First-principles data

We ran DFT (r2SCAN) on Pd4Sb [I4/m] and found that its maximum ρλ over the transport axes is 10.5 ×10⁻¹⁶ Ω m².

When Al2 Au1 Hf1 [P4/mmm, no. 123] is calculated with DFT (r2SCAN), the maximum ρλ over the transport axes is 13.7 ×10⁻¹⁶ Ω m².

We ran DFT (r2SCAN) on In3 Mg3 Pt1 [P63/mmc, no. 194] and found that its maximum ρλ over the transport axes is 16.2 ×10⁻¹⁶ Ω m².

We ran DFT (r2SCAN) on Ca8Mg2Al [Imm2] and found that its maximum ρλ over the transport axes is 34.2 ×10⁻¹⁶ Ω m².

When C1 In2 La4 [I41/amd, no. 141] is calculated with DFT (r2SCAN), the maximum ρλ over the transport axes is 45.9 ×10⁻¹⁶ Ω m².

We ran DFT (r2SCAN) on Al1 Au2 Eu1 Ga1 [P4/nmm, no. 129] and found that its maximum ρλ over the transport axes is 30.4 ×10⁻¹⁶ Ω m².

We ran DFT (r2SCAN) on Ag2 Al1 Mg2 [Immm, no. 71] and found that its maximum ρλ over the transport axes is 18.1 ×10⁻¹⁶ Ω m².

When Al1 Ba2 Cu1 Zn6 [R-3m, no. 166] is calculated with DFT (r2SCAN), the maximum ρλ over the transport axes is 22.3 ×10⁻¹⁶ Ω m².

When Hf2InN [R3m] is calculated with DFT (r2SCAN), the maximum ρλ over the transport axes is 23.1 ×10⁻¹⁶ Ω m².

When CaMgGe2 [Pnma] is calculated with DFT (r2SCAN), the maximum ρλ over the transport axes is 55.0 ×10⁻¹⁶ Ω m².

When Ge3 Ta5 [I4/mcm, no. 140] is calculated with DFT (r2SCAN), the maximum ρλ over the transport axes is 17.8 ×10⁻¹⁶ Ω m².

We ran DFT (r2SCAN) on Ba2 Mg1 Zn1 [P4/mmm, no. 123] and found that its maximum ρλ over the transport axes is 26.7 ×10⁻¹⁶ Ω m².